{"formula": "triclinic TeSe5", "sg": "P1, No. 1", "xc": "GGA-PBE", "formation energy [eV/atom]": 0.00}